Calculated properties

When the Ge_{Si}-C_{i} complex in silicon (charge +1, spin 1/2, about Cs symmetry, nucleus: C with 3 Si at 1.77 to 1.85 Å, part of the defect and with the most spin) is calculated with DD-PBE0 on HSE06 geometries (remark: sensitive to the k-mesh), the Voronoi spin population of the atom is 0.464 electrons.
We ran HSE on an Ag_{Si} center in alpha-quartz silicon dioxide (P3_221, #154) (charge -2, spin 1/2, about C2 symmetry, nucleus: Si with 4 O at 1.56 to 1.65 Å, 3.16 Å from the atom with the most spin, mean of 2 alike) and found that its Voronoi spin population of the atom is 0.004 electrons, its l = 1 component of the spin population in the atom's PAW sphere is 0.001 electrons and its d-orbital spin population in the atom's PAW sphere is 0.003 electrons.
When a Si_{Hf} center in polar orthorhombic hafnia (Pca2_1, #29) (charge -1, spin 1/2, about C1 symmetry, nucleus: O with 1 Si at 1.68 Å and 2 Hf at 2.17 to 2.22 Å, 1.68 Å from the atom with the most spin) is calculated with r²SCAN on HSE06 geometries (remark: the electron may be partly the host's own), the Voronoi spin population of the atom is 0.064 electrons.
We ran PBEsol on HSE06 geometries on the C_{N}-Ge_{Si} complex in β-silicon nitride (charge 0, spin 1/2, on the N site with 3 Si at a mean 1.73 Å, about Cs symmetry, nucleus: Si with 4 N at 1.72 to 1.75 Å, 3.45 Å from the atom with the most spin, mean of 2 alike) and found that its Voronoi spin population of the atom is 0.001 electrons.
When a Vac_{In} center in indium(III) phosphide (charge -2, spin 1/2, about C3v symmetry, nucleus: In with 4 P at 2.51 to 2.59 Å, 4.9 Å from the atom with the most spin, mean of 6 alike) is calculated with DD-PBE0 on HSE06 geometries, the Voronoi spin population of the atom is 0.000 electrons.
When O on C's site next to a vacancy of C in 4H-SiC (P63mc) (4H polytype, charge -1, spin 1/2, on the hexagonal site of C and the quasi-cubic site of C, about Cs symmetry, nucleus: Si with 4 C at 1.88 to 1.92 Å, 4.15 Å from the atom with the most spin) is calculated with DD-PBE0 on HSE06 geometries, the Voronoi spin population of the atom is 0.007 electrons.
When an O_{i} center in monoclinic zirconium dioxide (charge +1, spin 1/2, about C1 symmetry, nucleus: Zr with 8 O at 2.10 to 2.30 Å, 2.19 Å from the atom with the most spin) is calculated with HSE (remark: this charge is never the stable one), the Voronoi spin population of the atom is -0.013 electrons, the PAW-sphere s spin population of the atom is -0.002 electrons, the l = 1 component of the spin population in the atom's PAW sphere is -0.001 electrons and the d-orbital spin population in the atom's PAW sphere is -0.010 electrons.